DFT results

Compound & System & Functional & Remark & Energy above the polar orthorhombic phase (Pca2_1) [meV per formula unit] \\
\hline
Ca/Nb co-doped tetragonal HfO2 (P42/nmc) with 6.25% Ca and 12.5% Nb on the cation sites & fully relaxed, single Hf26Nb4Ca2O64 SQS & r2SCAN meta-GGA & the same calculation in r2SCAN+rVV10 missed its lab check; the tetragonal cell is distorted, and is tetragonal only on average & 33.3 \\